Calculated properties

CaNb2O6 (calcium metaniobate) in Pbcn, #60 | HSE06 | calculated direct band gap 5.43 eV | calculated E_g (with SOC) 5.34 eV
ordered Ta1.5Nb0.5Os in Cmmm, #65 | r²SCAN | average Bader charge of Ta 1.00 e | average Bader charge of Nb 0.23 e | average Bader charge of Os -1.61 e
Ra2OsO6H in Cm, #8 | r²SCAN | electric field gradient (EFG) V_zz at radium nuclei 18.5 ×10²¹ V/m² | EFG asymmetry parameter η at the Ra site 0.56 | electric field gradient (EFG) V_zz at hydrogen nuclei 4.15 ×10²¹ V/m² | EFG asymmetry parameter η at the H site 0.02 | magnitude of C_Q(H) 0.287 MHz | highest ν_NQR(H) 0.217 MHz
PuRb2Br4F2 in P-1, #2 | r2SCAN+U | ΔH_f -2.4 eV atom⁻¹
Sn2IrHf6 in P-62m, #189 | r²SCAN | ε_2^inter(3 eV) 12 | ε_2^inter(5 eV) 10
Bi4Sc2Sr3 in C2/m, #12 | HSE06 | calculated E_g (with SOC) 0.00 eV
PuY3Li4Se8 in R-3m, #166 | r2SCAN shifted to the HSE06 gap | calculated absorption onset energy minus bandgap 0.22 eV | direct optical absorption onset E_onset at 10 μm⁻¹ 3.62 eV | α_dir(589 nm) 0.00 per μm | maximum theoretical PV efficiency for a 0.5-micrometer-thick absorber (direct absorption only) 13.9 %
CrBr2 (chromium(II) bromide) in C2/m, #12 | r2SCAN+U+rVV10 | mean atomic spin moment of chromium including its induced spin density 4 μB